Calculations on CaAl2C2 (P-3m1) (-1.2% biaxial strain in the (0001) plane) with DFT (r2SCAN) yield a lattice constant a of 3.419 angstrom, a c lattice constant of 6.284 angstrom, a crystal density of 3.082 g/cc, an average nearest-neighbour interatomic distance of 2.161 angstrom, a shortest Ca–neighbor distance in the first coordination shell of 2.684 angstrom and a maximum distance from Ca to its first-shell neighbors of 3.027 angstrom.